SevenNet-0 (machine-learned potential) predicts that CaNbO3 [Pnma] has a cell volume per atom of 13 Å³/atom.
DFT (r2SCAN) gives a sheet of MnC2O6 [R-3] (2 layers) a harmonic average of the effective mass of holes over crystal directions of 1.378 m_0 and a largest single-site spin moment (m_max) of 2.696 μ_B.
r2SCAN+D4 predicts that K4AgCl5 [No. 79] (remark: doubtful: it includes the strain energy of another functional's geometry) has a formation enthalpy of -1.9 eV per atom.
DFT (r2SCAN) predicts that the (11-20) surface of TaNiGa [P-6m2] (10.3 Å film) has a mean NN distance of 2.479 Å, a z_max − z_min of the slab's atomic positions of 8.772 Å and a smallest interatomic separation of 2.286 Å.
DFT (PBEsol) predicts that the Ti2Cu3Al(010) surface [No. 65] (thickness t = 19.0 Å) has a work function Φ of 3.9 eV.
hybrid DFT (HSE06) predicts that the LaCu2SnSb(110) surface [No. 129] (thickness t = 8.8 Å) (remark: doubtful: it includes the strain energy of another functional's geometry) has a surface energy σ of 0.9 J m⁻².
DFT (r2SCAN) gives the Tl2ZrSe3(010) surface [No. 11] (thickness t = 6.0 Å) an E_vac − E_VBM of 5.6 eV.
DFT (r2SCAN) predicts that B2PSb [No. 160] has a lattice parameter along the a axis of 3.469 Å, a lattice parameter c of 17.08 Å, a mass per unit volume of 4.880 g cm⁻³, a mean NN distance of 2.033 Å and a smallest interatomic separation of 1.929 Å.
DFT (PBEsol) predicts that a neutral Mg monovacancy (V(Mg)) (site 5 of 5) in CaMg14Hf [No. 123] (vs. pure elements, 32 atoms/cell) has a formation enthalpy of 1.1 eV.
r2SCAN+rVV10 predicts that a neutral Mo monovacancy (V(Mo)) in Nb2MoCN2 [No. 156] (vs. pure elements, 24 atoms/cell) has a formation enthalpy of 5.6 eV.
DFT (r2SCAN) predicts that a neutral Si monovacancy (V(Si)) (site 4 of 4) in ordered Sn0.2Si0.8 [No. 74] (50-site supercell, μ_Si at the Si-rich limit) has a formation enthalpy of 2.1 eV.
DFT (PBEsol) gives a Cu dopant on a Ni site (Cu(Ni)) (14-fold site) in ScNi5Al4 [No. 123] (site fraction 1/20) a substitution energy E_sub of 0.8 eV.
DFT (r2SCAN) gives the Ta5Mn4Rh(101) surface [No. 123] (thickness t = 11.8 Å) (remark: doubtful: two programs disagree under PBEsol) a magnetic moment of 0.4 μ_B/atom.
r2SCAN+rVV10 predicts that an O dopant on a N site (O(N)) in P4N3Cl11 [No. 146] (site fraction 1/6) (remark: doubtful: it includes the strain energy of another functional's geometry) has a substitution energy E_sub of -0.8 eV.
hybrid DFT (HSE06) gives an Ag dopant on a Na site (Ag(Na)) (site 1 of 2) in Na2LiTlCl6 [No. 146] (site fraction 1/6) a lattice parameter along the a axis of 6.699 Å, a lattice parameter c of 20.34 Å, an average distance from the dopant site to its 6 nearest neighbors of 2.784 Å and a change in cell volume per atom of -0.170 %.
DFT (r2SCAN) predicts that a neutral Xe interstitial in NiAu2Sb6 [P-31m] (27-atom cell) has a maximum host-atom displacement of 0.370 Å.
BEEF-vdW predicts that Pt4Bi3SbSe4 [No. 8] has a formation enthalpy of -0.3 eV per atom.
hybrid DFT (HSE06) gives the Mg6RhBi2(10-10) surface [No. 189] (thickness t = 14.0 Å) a computed bandgap energy of 0.0 eV.
DFT (PBEsol) predicts that a Pb dopant on a Ti site (Pb(Ti)) in Ruddlesden–Popper Sr3Ti2O7 (site fraction 1/4) has a lattice parameter along the a axis of 3.937 Å, a lattice parameter c of 20.74 Å, an average distance from the dopant site to its 6 nearest neighbors of 2.136 Å and a change in cell volume per atom of 4.862 %.
BEEF-vdW predicts that an In dopant on a Hg site (In(Hg)) (9-fold site) in Ca5Hg3 [No. 69] (site fraction 1/12) has a density of states within about 0.4 eV of the Fermi energy of 0.915 states/eV per atom.
DFT-LDA gives a neutral Se monovacancy (V(Se)) (next to 1 Sn and 2 Ta) in TaSn3S4Se4 [No. 10] (vs. pure elements, 24 atoms/cell) (remark: doubtful: it includes the strain energy of another functional's geometry) a formation enthalpy of 1.7 eV.
SOGGA11 gives a Mo dopant on a Ru site (Mo(Ru)) in CsCl-type VRu (site fraction 1/16) (remark: doubtful: it includes the strain energy of another functional's geometry) a substitution energy E_sub of -0.5 eV.
TASK gives CsClF2 [No. 12] an average electron effective mass of 2.66 m_0.
SevenNet-l3i5 (machine-learned potential) predicts that ordered La2Rh2In0.5Ga0.5 [No. 12] has a G_VRH of 14.92 GPa, an E_Hill of 42.03 GPa, a highest zone-center phonon frequency of the computed cell of 215.6 1/cm, a Poisson's ratio (Voigt–Reuss–Hill average) of 0.409, a vL (polycrystal) of 3.413 km s⁻¹ and a shear sound speed (polycrystalline) of 1.341 km s⁻¹.